First-principles data

Formula	Case	Functional	Remark	Adsorption energy E_ads before reaction (negative = exothermic) [eV]	Energy of the product state with respect to the non-interacting reactants [eV]
SiO2(101) surface in the α-cristobalite phase with a silanol number of 4.9 OH/nm² (single silanols)	etch step (*NH)(*O)2SiF + HF(g) → (*NH)(*O)SiF2 + *OH (HF breaking the Si-O back bond; NH in place of one of the site's O neighbours), 1.63 nm² cell	HSE06-D3(BJ)//r2SCAN+rVV10 with a CCSD(T) cluster correction	not checked against measurements	-0.62	0.44